{"formula": "α-cristobalite SiO2(101) with 4.9 single silanols per nm²", "case": "those unreacted O-H bonds that were held in place (6 per cell) around the step O-MoOCl3* + H2S → O-MoOCl2(SH)* + HCl (earlier: MoOCl4 binds at O-H and loses Cl as HCl), 1.6 nm² cell", "xc": "finite-field PBEsol", "remark": "not checked against measurements; the product may have lower forms; each bond is taken as a local mode", "sum of the infrared intensities of their stretching vibrations after the step, for light polarized along the surface normal [km/mol]": 307}
{"formula": "hydroxylated α-Al2O3(0001) (15.3 bridging OH/nm²)", "case": "those unreacted O-H bonds that were held in place (15 per cell) around the step O-H* + Hf(MeCp)2Me(OMe) → O-Hf(MeCp)2(OMe)* + CH4, 1.4 nm² surface cell", "xc": "finite-field PBEsol", "remark": "not checked against measurements; each bond is taken as a local mode", "total IR intensity of their stretching modes before the reaction step (electric field normal to the surface) [km/mol]": 89}
{"formula": "H/Si(001)-(2×1) (fully covered apart from the reacting sites)", "case": "those unreacted Si-H bonds that were held in place (14 per cell) around the step Cl* + H* → HCl(g) (with one atom from each of two neighbouring top atoms that aren't dimerised (SiH-Cl and GeH-H); each site atom also has an outer H), 2.4 nm² surface cell", "xc": "finite-field PBEsol", "remark": "not checked against measurements; each bond is taken as a local mode", "total IR intensity of their stretching modes before the reaction step (electric field normal to the surface) [km/mol]": 165}
{"formula": "hydroxylated m-HfO2(-111) with 2.3 terminal and 2.3 bridging OH groups per nm²", "case": "those unreacted O-H bonds that were held in place (4 per cell) around the step O-H* + AlEt3 → O-AlEt2* + C2H6, 1.3 nm² surface cell", "xc": "finite-field PBEsol", "remark": "not checked against measurements; the product may have lower forms; each bond is taken as a local mode", "sum of the infrared intensities of their stretching vibrations after the step, for light polarized along the surface normal [km/mol]": 74}